According to PET-MAD-S 1.6 (machine-learned potential), a neutral In-site vacancy (site 2 of 3) in monoclinic In<sub>5</sub>P<sub>3</sub>Sb<sub>2</sub> (C2) (30 atoms per supercell, pure elements as reference) has a defect formation enthalpy ΔH<sub>f</sub> of 3.23 eV.